Calculated properties

Q: What does HISS give for an O interstitial near the Al2O3/GaN(0001) interface (2.2 Å into the GaN from interface 1, the Ga face, (0001), of GaN against Al2O3, bonded to 4 Ga at charge +2, bonded to 3 Ga at charge -2, Fermi level at the VBM of GaN, against O2 molecules) (remark: one site in one model; not checked against measurements)?
A: The formation energy for a defect charge of 0 is 1.17 eV and the formation energy for a defect charge of -1 is 5.05 eV.

Task: estimate the binary-encounter-Bethe (BEB) theory on G0W0 levels//ωB97X-D3(BJ) result for gaseous ZnMeF (name: fluoro(methyl)zinc) (remark: not checked against measurements).
Answer: Maxwellian-averaged ionization rate coefficient at an electron temperature of 2 eV 7.8e-17 m³/s, Maxwellian-averaged ionization rate coefficient at an electron temperature of 3 eV 8.4e-16 m³/s, Maxwellian-averaged ionization rate coefficient at an electron temperature of 5 eV 6.8e-15 m³/s and Maxwellian-averaged ionization rate coefficient at an electron temperature of 10 eV 4.1e-14 m³/s

Q: What does DFT-r2SCAN give for an extra Nb atom in amorphous Ti42Si8N50 (relaxed from the largest voids, mean over sites) (remark: not checked against measurements; a learned potential made the glass)?
A: The dissolution energy relative to bulk Nb is -0.28 eV.

Task: estimate the HSE06 on r2SCAN geometries result for an O atom (bonded to 1 In, 1 Ga and 1 Zn at 1.84 to 2.00 Å) in amorphous In-Ga-Zn oxide (In:Ga:Zn = 1:4:1) (defect-free, quenched sample 6) (remark: such values missed their lab check; a learned potential made the glass).
Answer: oxygen-17 quadrupolar coupling C_Q 5.58 MHz

Q: What does RPBE//rev-vdW-DF2 give for the reaction Ru(PhEt)(chd)* → Ru(PhEt)* + chd* on Ru(10-15) precovered with 5.9 O per nm² (1.69 nm² cell, PhEt: ethylbenzene, chd: 1,3-cyclohexadiene) (remark: the barrier may be far too high, as the path may not begin at the reactant's lowest pose; the layer rearranges into a higher form than its reference, and a lower one may exist; the search may have missed a lower arrangement of the layer; only an estimate, as no saddle converged)?
A: The apparent activation energy relative to the gas-phase reactant is 0.32 eV and the transition-state destabilization relative to the clean surface, both energies referenced to the gas (positive = less stable) is 2.09 eV.

Q: What does G0W0@ωB97X-D3(BJ)//ωB97X-D3(BJ) give for gaseous AsMe2Ph (name: dimethyl(phenyl)arsine)?
A: The BE of occupied level 13 (levels counted from the highest, degeneracies grouped) is 17.9 eV and the BE of occupied level 14 (levels counted from the highest, degeneracies grouped) is 19.6 eV.

Q: What does ωB97X-D3(BJ) give for the product complex of the gas-phase protolysis NbCp(CO)4 + HI → NbI(CO)4 + CpH (spin multiplicity 1)?
A: The H–C distance (bond formed in the reaction) is 1.10 Å and the H–C Mayer BO (bond made in the reaction) is 0.95.

Task: estimate the RPBE//rev-vdW-DF2 result for the dissociation of adsorbed RuCl2(CO)3 into adsorbed RuCl(CO)3 and Cl on the H-covered, Al-terminated RuAl(100) surface (13.0 H nm⁻²) (periodic surface cell of 1.07 square nanometres) (remark: the layer rearranges into a higher form than its reference, and a lower one may exist; it may split as it lands).
Answer: ETS − EIS, with the adsorbed reactant as initial state 0.21 eV

Q: What does DFT-PBEsol give for Cu diffusion along the coincidence interface of Rh(111) with β-Si3N4(0001) (25:3 coincidence cell, rotation angle 30°, Si3N4 strained by 2% and 2%) (remark: the same calculation in r2SCAN missed its lab check; an idealized interface)?
A: The diffusion barrier of the Cu_RhV_Rh pair along [-101] is 2.21 eV, the diffusion barrier of the Cu_RhV_Rh pair along [1-21] is 2.21 eV, the activation energy for migration of the Cu interstitial or interstitialcy along [-101] is 2.40 eV and the activation energy for migration of the Cu interstitial or interstitialcy along [1-21] is 2.40 eV.

Q: What does r2SCAN on r2SCAN+rVV10 geometries give for an O atom (bonded to Ru; one of 3 alike) of intact adsorbed RuO4 on a-Al2O3 (7.2 F/nm²) (at a coverage of 0.90/nm²) (remark: one small patch, and a learned potential made the glass; the surface is metastable, as it has a lower form)?
A: The range (max − min) of O 1s shifts over like atoms in the initial-state approximation is 0.12 eV.

Q: What does TASK give for tin on the gallium site with added hydrogen near the interface of a-HfO2 on a-InGaZnO4 (1.2 Å deep in a-InGaZnO4, measured from interface 1) (remark: one site in one model; one charge is only metastable; includes a wider rearrangement of the stack; an unsure charge correction; the same calculation in HSE06 missed its lab check)?
A: The thermodynamic transition level ε(+2/+1) relative to the valence band maximum of amorphous InGaZnO4 is 3.57 eV.

Q: What does HISS give for C on O's site with added H near the interface of amorphous Al2O3 on amorphous InGaZn4O7 (6.6 Å into the amorphous InGaZn4O7 from interface 1) (remark: one site in one model; includes a wider rearrangement of the stack; not checked against measurements)?
A: The binding energy Eb referenced to an isolated H atom, positive for a bound state, with the defect charge unchanged at +3 is 3.63 eV.

Q: What does r2SCAN ΔSCF on r2SCAN+rVV10 geometries give for a C atom (bonded to H and 2 C, and to W of the surface) of intact adsorbed HfCp(NMe2)3 on W(110) (clean surface) (at a coverage of 0.88/nm²) (remark: its lab check passed, but had no case like this; partly dissociated, with a bond stretched by over 18%)?
A: The C 1s core-level binding energy (CLBE, Fermi-level reference, aligned to one measured peak) is 284.09 eV.

Task: estimate the DFT-HSE06 result for a S-for-O substitution in ordered Hf0.5Zr0.5O2 (Pc) (O site, 2 Hf + 1 Zr neighbours at a mean 2.11 Å, net moment 1 μB at charge +3 and 0 μB at charge +2, metastable form at charge +2) (remark: one charge is never the lowest (negative U)).
Answer: charge-state transition level (3+/2+) referenced to the VBM 0.86 eV and charge-state transition level (3+/2+) under the CBM 4.76 eV

Task: estimate the rev-vdW-DF2 result for the reaction ZrCp2Cl2* → ZrCpCl2* + (Cp)* on Si-terminated ZrSi2(021) (axes c < a < b) (remark: this method puts whole depositions too far uphill).
Answer: ΔE of reaction with adsorbates at infinite separation -0.93 eV

Task: estimate the rev-vdW-DF2 result for Ir(cyclo-CCHCHCHCH)(CO)2 adsorbed on the Ir(100) surface (remark: an adsorbate's ring lies on the surface, and has nearly left its metal).
Answer: Bader net charge Q_ads -0.30 e, adsorbate-induced work function change, one adsorbate per 1.86 nm² -0.34 eV and highest adsorbate normal-mode frequency (harmonic approximation) 3114 1/cm

Q: What does DFT-PBEsol give for diffusion of S along the fcc Au Σ5 (310)[001] symmetric tilt GB (remark: the same calculation in r2SCAN missed its lab check; may depend on the cell's width)?
A: The Q = E_f + Em along [1-30] (E_f = 0 if no defect must form) is 0.98 eV, the change in diffusion activation energy from bulk to boundary (direction of lowest activation energy) is -0.16 eV and the minimum Qgb plus segregation energy, relative to lattice diffusion is -1.12 eV.

Q: What does rev-vdW-DF2 give for Ni(CH2CHCH2)(CH2CCH2) on the Ni-terminated (100) surface of δ-Ni2Si (axes b < a < c) bearing 8.6 SiCl species per nm² (periodic surface cell of 1.05 square nanometres) (remark: the surface itself rearranges; the layer rearranges into a lower form than its reference; an adsorbed state may be short-lived)?
A: The Bader net charge Q_ads is 0.65 e, the adsorbate-induced work function change is -1.41 eV and the highest adsorbate normal-mode frequency (harmonic approximation) is 3142 1/cm.

Task: estimate the LAK on r2SCAN geometries result for ZnTe (F-43m) with I on 3.12% of the Te sites (5.6×10²⁰ cm⁻³) (periodic array of neutral dopants, at the undoped r2SCAN+rVV10 lattice, no spin-orbit coupling) (remark: the same calculation in HSE06 missed its lab check; the sampled k-points may miss some valleys).
Answer: increase in the absorption threshold energy on adding the same number of electrons to the undoped host in jellium 0.523 eV, optical effective mass of the undoped host with the same number of electrons added in a jellium background 0.254 m₀ and unscreened ħω_p (undoped host, same electron count, jellium background) 1.74 eV

Task: estimate the DFT-HSE06 result for a pair made of a C-for-N substitution and a Si-for-B substitution in cubic BN (charge +1, spin 1/2, about C3v symmetry, nucleus: C with 3 B at 1.56 to 1.57 Å and 1 Si at 1.74 Å, part of the defect and with the most spin) (remark: probably depends on the cell's size).
Answer: ¹³C isotropic hyperfine parameter a_iso 71.1 MHz, ¹³C anisotropic hyperfine parameter b (A∥ = a + 2b) 28.7 MHz, ∫(ρ↑ − ρ↓) dV over the atom's Voronoi cell 0.259 electrons, local s-channel spin population (PAW-sphere projection) 0.015 electrons and l = 1 component of the spin population in the atom's PAW sphere 0.165 electrons

Q: What does ωB97X-D3(BJ) give for gaseous Hf(NMe2)3(SMe)⁻ (doublet, anion of: tris(dimethylamido)(methanethiolato)hafnium) (remark: the ion is at best metastable)?
A: The energy of zero-point vibrations is 7.642 eV.

Q: What does RPBE give for MgF2 (P42/mnm) (rutile-type structure, shear on (010) along [001], other stresses relaxed)?
A: The shear component of the Cauchy stress at an imposed shear strain of 21% is 8.73 GPa, the shear component of the Cauchy stress at an imposed shear strain of 24.5% is 9.72 GPa, the shear component of the Cauchy stress at an imposed shear strain of 28% is 10.5 GPa, the shear component of the Cauchy stress at an imposed shear strain of 31.5% is 11.1 GPa, the shear component of the Cauchy stress at an imposed shear strain of 33.3% is 11.2 GPa and the shear component of the Cauchy stress at an imposed shear strain of 35% is 11.1 GPa.

Task: estimate the rev-vdW-DF2 result for Mn2(C8H20O4Sb)4(cr) (molecular crystal in the P-1 structure, primitive cell of 1 formula unit).
Answer: d_avg(Mn–O) 2.184 Å, minimum intermolecular Sb–H distance 3.18 Å, minimum intermolecular O–H distance 2.28 Å and shortest nonbonded H...H distance between molecules 2.18 Å

Task: estimate the r2SCAN+rVV10 result for the etch step (*Ge)2(*GeH)Ge(OH) + H2O(g) + NH3(g) → (*Ge)2Ge(OH)2 + *GeH2 + NH3(g) (H2O breaking the Ge-Ge dimer bond, with NH3 as the proton's relay) on (2×1) Ge(100) with one hydrogen atom chemisorbed on each atom of the surface dimers (lateral cell size: 1.28 nm²).
Answer: ΔZPE for co-adsorption of both molecules prior to reaction 0.16 eV